* Cd4Te3Se (Pmm2): Boltzmann equation in r2SCAN+rVV10 proportion of κL due to wave-like phonon tunnelling at 300 K (Boltzmann equation, r2SCAN) 3.05 %, ratio of maximum to minimum directional lattice thermal conductivity at 300 K from the Boltzmann transport equation with the r2SCAN functional 1.13, lattice thermal conductivity along the least conductive direction at 300 K (BTE, r2SCAN) 3.47 W m-1 K-1, average frequency-normalised phonon linewidth at 300 K (Boltzmann transport, r2SCAN) 3.10 %, average κ_lat (r2SCAN+vdW, 300 K) 3.66 W m-1 K-1
* MoPd2 (Immm), (0 1 5) slab: r2SCAN+rVV10 work function Φ 4.90 eV